First-principles data

corundum (Al<sub>2</sub>O<sub>3</sub>), Zn<sub>Al</sub>-Mg<sub>Al</sub> complex, charge +1, spin 3/2, about C1 symmetry, nucleus: O with 3 Al at 1.87 to 2.06 Å and 1 Mg at 2.33 Å, with the most spin by HSE06 -> isotropic ¹⁷O hyperfine constant A<sub>iso</sub> -16.6 MHz, ¹⁷O anisotropic HFCC A<sub>aniso</sub> (A∥ = A<sub>iso</sub> + 2A_aniso) -37.3 MHz, ¹⁷O quadrupolar coupling constant C<sub>Q</sub> -12.3 MHz, EFG asymmetry parameter η 0.21, atomic spin population (Voronoi partitioning) 0.719 electrons, s contribution to the site's PAW-sphere spin magnetisation 0.011 electrons
monoclinic ZrO<sub>2</sub> [P2<sub>1</sub>/c], N<sub>O</sub>-N<sub>O</sub> complex, charge -1, spin 1/2, on the O site with 4 Zr at a mean 2.21 Å and the O site with 4 Zr at a mean 2.21 Å, about Ci symmetry, nucleus: O with 4 Zr at 2.15 to 2.26 Å, 2.73 Å from the atom with the most spin, mean of 2 alike by PBEsol on HSE06 geometries (remark: this charge is never the stable one) -> isotropic ¹⁷O hyperfine constant A<sub>iso</sub> -0.75 MHz, ¹⁷O anisotropic HFCC A<sub>aniso</sub> (A∥ = A<sub>iso</sub> + 2A_aniso) -1.52 MHz, ¹⁷O quadrupolar coupling constant C<sub>Q</sub> -0.70 MHz, atomic spin population (Voronoi partitioning) 0.008 electrons
m-HfO<sub>2</sub>, H<sub>i</sub>-S<sub>O</sub> complex, charge 0, spin 1/2, on the O site with 3 Hf at a mean 2.08 Å, about C1 symmetry, nucleus: O with 3 Hf at 2.05 to 2.11 Å and 1 H at 2.31 Å, 2.31 Å from the atom with the most spin by r2SCAN on HSE06 geometries (remark: this charge is never the stable one; in a test radical the isotropic part was over 25% off the all-electron value) -> isotropic ¹⁷O hyperfine constant A<sub>iso</sub> -6.83 MHz, ¹⁷O anisotropic HFCC A<sub>aniso</sub> (A∥ = A<sub>iso</sub> + 2A_aniso) -3.09 MHz
HfZrO<sub>4</sub> [Pc], S<sub>O</sub>, polar orthorhombic phase, Hf and Zr in alternate (001) planes, charge +3, spin 1/2, on the O site with 2 Hf and 1 Zr at a mean 2.11 Å, about C1 symmetry, nucleus: O with 1 S at 1.64 Å, 2 Hf at 2.22 to 2.31 Å and 1 Zr at 2.53 Å, 1.64 Å from the atom with the most spin by HSE06 (remark: this charge is never the stable one) -> isotropic ¹⁷O hyperfine constant A<sub>iso</sub> -8.32 MHz, ¹⁷O anisotropic HFCC A<sub>aniso</sub> (A∥ = A<sub>iso</sub> + 2A_aniso) -9.87 MHz, ¹⁷O quadrupolar coupling constant C<sub>Q</sub> -9.87 MHz, EFG asymmetry parameter η 0.37, atomic spin population (Voronoi partitioning) 0.047 electrons, s contribution to the site's PAW-sphere spin magnetisation 0.001 electrons
bixbyite Y<sub>2</sub>O<sub>3</sub>, Zr<sub>Y</sub>, charge 0, spin 1/2, on the Y site with 6 O at a mean 2.28 Å, about C3 symmetry, nucleus: O with 4 Y at 2.24 to 2.31 Å, 4.09 Å from the atom with the most spin, mean of 3 alike by HSE06 -> isotropic ¹⁷O hyperfine constant A<sub>iso</sub> -8.05 MHz, ¹⁷O anisotropic HFCC A<sub>aniso</sub> (A∥ = A<sub>iso</sub> + 2A_aniso) -1.83 MHz, ¹⁷O quadrupolar coupling constant C<sub>Q</sub> -0.79 MHz, EFG asymmetry parameter η 0.44, atomic spin population (Voronoi partitioning) 0.034 electrons, s contribution to the site's PAW-sphere spin magnetisation 0.001 electrons
beta-Ga<sub>2</sub>O<sub>3</sub>, Zr<sub>Ga</sub>-Be<sub>Ga</sub> complex, charge +1, spin 1/2, on the Ga site with 4 O at a mean 1.84 Å and the Ga site with 6 O at a mean 2.00 Å, about C1 symmetry, nucleus: O with 1 Be at 1.87 Å and 2 Ga at 2.11 Å, with the most spin by r2SCAN on HSE06 geometries (remark: in a test radical the isotropic part was over 25% off the all-electron value) -> isotropic ¹⁷O hyperfine constant A<sub>iso</sub> -102 MHz, ¹⁷O anisotropic HFCC A<sub>aniso</sub> (A∥ = A<sub>iso</sub> + 2A_aniso) -124 MHz